| formula | space group | method | result |
|---|---|---|---|
| Rh4Pd4Ge | I4/mmm | r2SCAN, from the Fermi surface | mean plasma frequency 4.62 eV |
| trigonal Cd2 Na1 S4 Y1 | P-3m1 | DFT-HSE06 | computed least direct gap 2.88 eV |
| rhombohedral O3 Tc1 Zn1 | R3c | DFT-HSE06 | computed band gap 2.7 eV |
| triclinic La2 Mo2 O12 Tl1 V1 | P-1 | DFT-r2SCAN | magnetic moment 0.0 μB/atom |